DFT results

AuCs₂MnS₄ (space group No. 38) by r2SCAN+rVV10 -> distance to the next valence band of its spin 0.00 eV
GaGd₃O₆ (space group No. 36) by r2SCAN meta-GGA -> distance to the next valence band of its spin 0.00 eV
CoGdH₆ (space group No. 166) by r2SCAN meta-GGA -> distance to the next valence band of its spin 0.00 eV
SrFeCmO₄ (space group No. 107) by r2SCAN+U -> distance to the next valence band of its spin 0.19 eV
CsFeS₂ (space group No. 71) by r2SCAN+rVV10 -> distance to the next valence band of its spin 0.06 eV
Mg14ZnCoO16 (space group Pmmm) by r2SCAN+U -> distance to the next valence band of its spin 0.19 eV
AgCuF₃ (space group No. 15) by r2SCAN meta-GGA -> distance to the next valence band of its spin 0.00 eV
K₂O₄OsRb (space group No. 119) by r2SCAN meta-GGA -> distance to the next valence band of its spin 1.60 eV